At the harmonic transition-state theory on rev-vdW-DF2 level, the dissociation of adsorbed AlH2(CH3) into adsorbed AlH2 and CH3 on the Al-terminated Al3Ta(110) surface (remark: this method missed its lab check on barriers) shows a log10 of the forward rate constant in s⁻¹ (200 °C) of 4.1, a log10 of the forward rate constant in s⁻¹ (300 °C) of 5.6, a log10 of the forward rate constant in s⁻¹ (400 °C) of 6.8, a log10 of the backward rate constant in s⁻¹ (300 °C, per site at unit coverages) of 11.3 and a log10 of the reaction probability per collision from the gas (300 °C) of 0.0.

According to harmonic transition-state theory on RPBE//rev-vdW-DF2, CH2CH* → C2H2* + H* on Al/Ir-terminated IrAl(110) has a log10 of the forward rate constant in s⁻¹ (200 °C) of 8.0, a log10 of the forward rate constant in s⁻¹ (300 °C) of 8.9, a log10 of the forward rate constant in s⁻¹ (400 °C) of 9.5 and a log10 of the backward rate constant in s⁻¹ (300 °C, per site at unit coverages) of 3.5.

According to harmonic transition-state theory on optB88-vdW//rev-vdW-DF2, the dissociation of adsorbed HCHO into adsorbed CH2 and O on Ni(111) (remark: the same calculation in rev-vdW-DF2 missed its lab check on barriers) has a log10 of the forward rate constant in s⁻¹ (200 °C) of 4.2, a log10 of the forward rate constant in s⁻¹ (300 °C) of 5.7, a log10 of the forward rate constant in s⁻¹ (400 °C) of 6.8, a log10 of the backward rate constant in s⁻¹ (300 °C, per site at unit coverages) of 1.1 and a log10 of the reaction probability per collision from the gas (300 °C) of -3.0.

At the harmonic transition-state theory on rev-vdW-DF2 level, the elementary step Ir(CH2CHCH2)(CO)* + * → Ir(CO)* + CH2CHCH2* on Ir(211) (remark: this method missed its lab check on barriers) shows a log10 of the forward rate constant in s⁻¹ (200 °C) of 11.3, a log10 of the forward rate constant in s⁻¹ (300 °C) of 11.5, a log10 of the forward rate constant in s⁻¹ (400 °C) of 11.7 and a log10 of the backward rate constant in s⁻¹ (300 °C, per site at unit coverages) of 8.0.

At the harmonic transition-state theory on optB88-vdW//rev-vdW-DF2 level, CCC* dissociation into C2* and C* on the Al/Sc-terminated Al3Sc(111) surface (remark: the same calculation in rev-vdW-DF2 missed its lab check on barriers) shows a log10 of the forward rate constant in s⁻¹ (200 °C) of 2.2, a log10 of the forward rate constant in s⁻¹ (300 °C) of 4.1 and a log10 of the forward rate constant in s⁻¹ (400 °C) of 5.5.

At the harmonic transition-state theory on rev-vdW-DF2 level, SiCl2* → SiCl* + Cl* on Si-terminated C54-TiSi2(111) (17.6 preadsorbed Si/nm²) (lateral cell area: 1.36 nm²) (remark: this method missed its lab check on clean surfaces' barriers; the surface itself rearranges; the layer rearranges into a lower form than its reference; the layer has a lower arrangement that the search missed; the search may have missed a lower arrangement of the layer) shows a log10 of the forward rate constant in s⁻¹ (200 °C) of 4.5, a log10 of the forward rate constant in s⁻¹ (300 °C) of 5.9 and a log10 of the forward rate constant in s⁻¹ (400 °C) of 7.0.

According to harmonic transition-state theory on rev-vdW-DF2, HCN* → CN* + H* on Al/Ni-terminated NiAl(110) (remark: this method missed its lab check on barriers) has a log10 of the forward rate constant in s⁻¹ (200 °C) of 3.6, a log10 of the forward rate constant in s⁻¹ (300 °C) of 5.3, a log10 of the forward rate constant in s⁻¹ (400 °C) of 6.5, a log10 of the backward rate constant in s⁻¹ (300 °C, per site at unit coverages) of 3.8 and a log10 of the reaction probability per collision from the gas (300 °C) of -1.1.

At the harmonic transition-state theory on optB88-vdW//rev-vdW-DF2 level, the dissociation of adsorbed CHCHCHCCCHO into adsorbed CCHCHCCCHO and H on Rh(211) (remark: the same calculation in rev-vdW-DF2 missed its lab check on barriers) shows a log10 of the forward rate constant in s⁻¹ (200 °C) of 9.0, a log10 of the forward rate constant in s⁻¹ (300 °C) of 9.7, a log10 of the forward rate constant in s⁻¹ (400 °C) of 10.3 and a log10 of the backward rate constant in s⁻¹ (300 °C, per site at unit coverages) of 6.0.

At the harmonic transition-state theory on optB88-vdW//rev-vdW-DF2 level, the reaction Ru(acac)2* + O* → Ru(acac)* + CH3C(O)2CHC(CH3)O* on Ru(0001) (acac: acetylacetonate) (remark: the same calculation in rev-vdW-DF2 missed its lab check on barriers; only an estimate, as no saddle converged) shows a log10 of the forward rate constant in s⁻¹ (200 °C, per site at unit coverages) of -12.5, a log10 of the forward rate constant in s⁻¹ (300 °C, per site at unit coverages) of -7.3, a log10 of the forward rate constant in s⁻¹ (400 °C, per site at unit coverages) of -3.6 and a log10 of the backward rate constant in s⁻¹ (300 °C, per site at unit coverages) of 1.6.

According to harmonic transition-state theory on optB88-vdW//rev-vdW-DF2, the dissociation of adsorbed BHOH into adsorbed BOH and H on Mo(321) (remark: the same calculation in rev-vdW-DF2 missed its lab check on barriers) has a log10 of the forward rate constant in s⁻¹ (200 °C) of 11.6, a log10 of the forward rate constant in s⁻¹ (300 °C) of 11.9, a log10 of the forward rate constant in s⁻¹ (400 °C) of 12.1 and a log10 of the backward rate constant in s⁻¹ (300 °C, per site at unit coverages) of 8.7.

At the harmonic transition-state theory on r2SCAN+rVV10//rev-vdW-DF2 level, HCO* → CH* + O* on Al/Rh-terminated RhAl(110) (remark: the same calculation in rev-vdW-DF2 missed its lab check on barriers) shows a log10 of the forward rate constant in s⁻¹ (200 °C) of 1.1, a log10 of the forward rate constant in s⁻¹ (300 °C) of 3.1, a log10 of the forward rate constant in s⁻¹ (400 °C) of 4.6 and a log10 of the backward rate constant in s⁻¹ (300 °C, per site at unit coverages) of 0.4.

At the harmonic transition-state theory on optB88-vdW//rev-vdW-DF2 level, the splitting of cyclo[C(CH2)CHCHCHCH] into cyclo[C(CH)CHCHCHCH] and atomic hydrogen on silicon-terminated PtSi(011) (all species adsorbed, axes b < a < c) (remark: the same calculation in rev-vdW-DF2 missed its lab check on barriers) shows a log10 of the forward rate constant in s⁻¹ (200 °C) of -6.1, a log10 of the forward rate constant in s⁻¹ (300 °C) of -2.7, a log10 of the forward rate constant in s⁻¹ (400 °C) of -0.2, a log10 of the backward rate constant in s⁻¹ (300 °C, per site at unit coverages) of 1.0 and a log10 of the reaction probability per collision from the gas (300 °C) of 0.0.

According to harmonic transition-state theory on r2SCAN+rVV10//rev-vdW-DF2, Al(C2H5)2F* → Al(C2H5)2* + F* on Al/Co-terminated CoAl(110) (remark: the same calculation in rev-vdW-DF2 missed its lab check on barriers; the slab's lower magnetic state isn't used; further bonds break past the saddle) has a log10 of the forward rate constant in s⁻¹ (200 °C) of 7.2, a log10 of the forward rate constant in s⁻¹ (300 °C) of 8.3, a log10 of the forward rate constant in s⁻¹ (400 °C) of 9.1, a log10 of the backward rate constant in s⁻¹ (300 °C, per site at unit coverages) of 12.1 and a log10 of the reaction probability per collision from the gas (300 °C) of 0.0.

At the harmonic transition-state theory on r2SCAN+rVV10//rev-vdW-DF2 level, the reaction N2H4* + Br* → NH2NH* + HBr* on the N/Ti-terminated TiN(100) surface (remark: the same calculation in rev-vdW-DF2 missed its lab check on barriers; freeing the products takes more than this barrier; a lower minimum lies just before the saddle; only an estimate, as no saddle converged; a reactant or product has no intact minimum) shows a log10 of the forward rate constant in s⁻¹ (200 °C, per site at unit coverages) of -1.7, a log10 of the forward rate constant in s⁻¹ (300 °C, per site at unit coverages) of 1.1 and a log10 of the forward rate constant in s⁻¹ (400 °C, per site at unit coverages) of 3.0.

At the harmonic transition-state theory on rev-vdW-DF2 level, the reaction CH2C(CH)O* + O* → CH2C(C)O* + OH* on Pt(111) (remark: this method missed its lab check on barriers) shows a log10 of the forward rate constant in s⁻¹ (200 °C, per site at unit coverages) of -0.5, a log10 of the forward rate constant in s⁻¹ (300 °C, per site at unit coverages) of 1.9, a log10 of the forward rate constant in s⁻¹ (400 °C, per site at unit coverages) of 3.6 and a log10 of the backward rate constant in s⁻¹ (300 °C, per site at unit coverages) of 1.3.

According to harmonic transition-state theory on r2SCAN+rVV10//rev-vdW-DF2, the reaction Nb(CH3NCH2)(N(CH3)2)4* → Nb(N(CH3)2)4* + CH3NCH2* on Si-terminated NbSi2(10-12) (remark: the same calculation in rev-vdW-DF2 missed its lab check on barriers; the barrier may be far too high, as the path may not begin at the reactant's lowest pose) has a log10 of the forward rate constant in s⁻¹ (200 °C) of 6.3, a log10 of the forward rate constant in s⁻¹ (300 °C) of 7.5, a log10 of the forward rate constant in s⁻¹ (400 °C) of 8.3 and a log10 of the backward rate constant in s⁻¹ (300 °C, per site at unit coverages) of -3.9.